clean W(110) surface, reaction Mo(PhEt)2 → C16H19Mo* + H* (by C-H scission; Mo(PhEt)2 = bis(ethylbenzene)molybdenum) at a full inhibitor layer of 3-hexyne (bound by hexyne → C6H9* + ½ H2; 3.4 per nm²), less one molecule per cell,, 1.48 nm² surface unit cell; optB88-vdW//r2SCAN+rVV10 (remark: not checked against measurements; a structure isn't fully relaxed); transition-state energy referenced to the reactants at infinite separation -0.21 eV; increase in TS energy caused by the inhibitor, relative to the uninhibited surface, each at its best site 2.68 eV; energy of the adsorbed products relative to the separated reactants -1.15 eV
a-Al₂O₃ with a surface OH coverage of 7.2 per nm², reaction O-H* + Mo(PhEt)2 → O-Mo(PhEt)(PhEt·H)* (Mo(PhEt)2 = bis(ethylbenzene)molybdenum) at a full inhibitor layer of acetylacetone (enol) (bound by Hacac + OH* → C5H7O2* + H2O; 3.6 per nm²), less one molecule per cell,, 1.11 nm² surface unit cell; rev-vdW-DF2//r2SCAN+rVV10 (remark: not checked against measurements; a lower path may exist; an unconfirmed saddle; one patch of a glass that a learned potential made; the slab has a lower form); transition-state energy referenced to the reactants at infinite separation 2.53 eV; increase in TS energy caused by the inhibitor, relative to the uninhibited surface, each at its best site 2.07 eV
a-SiO₂ with a surface OH coverage of 4.1 per nm², reaction [C5H12O2Si]H* + RuO4 → [C5H12O2Si]ORuO2(OH)* at a full inhibitor layer of trimethoxy(propyl)silane (bound by Si(nPr)(OMe)3 + H* → SiC5H13O2* + CH4O; 2.8 per nm²), 1.45 nm² surface unit cell; HSE06-D3(BJ)//r2SCAN+rVV10 (remark: not checked against measurements; an unconfirmed saddle; one patch of a glass that a learned potential made; the slab has a lower form); transition-state energy referenced to the reactants at infinite separation 0.41 eV; activation barrier relative to the adsorbed state 0.79 eV
amorphous Si₃N₄ surface with 4.3 NH₂ nm⁻² and 4.3 NH nm⁻², reaction N-H* + MoO2Cl2 → N-MoO2Cl* + HCl at a full inhibitor layer of methanesulfonic acid (bound by MeSO3H + NH2* → CH3SO3* + NH3; 3.4 per nm²), less one molecule per cell,, 1.16 nm² surface unit cell; r2SCAN+rVV10 (remark: not checked against measurements; its edge-sharing tetrahedra may be unusually reactive; one patch of a glass that a learned potential made; the slab has a lower form); transition-state energy referenced to the reactants at infinite separation 0.54 eV; activation barrier relative to the adsorbed state 1.58 eV; energy of the adsorbed products relative to the separated reactants -0.10 eV; ΔE, separated reactants → separated products 0.25 eV
bare Ru(0001), reaction [C6H15O3Si]* + Hf(MeCp)2Me(OMe) → Me* + [C6H15O3Si]Hf(MeCp)2(OMe)* (Hf(MeCp)2Me(OMe) = methoxo(methyl)bis(methylcyclopentadienyl)hafnium) at a full inhibitor layer of trimethoxy(propyl)silane (bound by Si(nPr)(OMe)3 → SiC6H15O3* + ½ H2; 1.9 per nm²), 1.57 nm² cell; optB88-vdW//r2SCAN+rVV10 (remark: not checked against measurements); transition-state energy referenced to the reactants at infinite separation 1.21 eV; activation barrier relative to the adsorbed state 2.21 eV; energy of the adsorbed products relative to the separated reactants 0.03 eV
amorphous HfO2 with 6.7 OH per nm², reaction O-H* + HfCp(NMe2)3 → O-Hf(C5H5)(NMe2)2* + HNMe2 (HfCp(NMe2)3 = (cyclopentadienyl)tris(dimethylamido)hafnium) at a full inhibitor layer of butylphosphonic acid (bound by BuPO3H2 + OH* → PC4H10O3* + H2O; 3.3 per nm²), less one molecule per cell,, 1.19 nm² cell; optB88-vdW//r2SCAN+rVV10 (remark: not checked against measurements; from a constrained structure, not a true saddle; one patch of a glass that a learned potential made); transition-state energy referenced to the reactants at infinite separation -1.23 eV; activation barrier relative to the adsorbed state 0.27 eV; increase in TS energy caused by the inhibitor, relative to the uninhibited surface, each at its best site 0.51 eV